Simulation summary

- amorphous SiO₂ (4.1 OH per nm²) after chemisorption of (ethylcyclopentadienyl)(pyrrolyl)ruthenium as O-Ru(EtCp)* at O-H* sites with release of pyrrole, reaction Ru(EtCp)* + H2 → RuH* + EtCpH, surface cell area 1.45 nm²: ωB97M-V//r2SCAN+rVV10 (remark: not checked against measurements; from a constrained structure, not a true saddle; one patch of a glass that a learned potential made; the precursor's own reaction is doubtful; the reference surface relaxed to a lower form; the slab has a lower form) ETS relative to the separated reactants 0.85 eV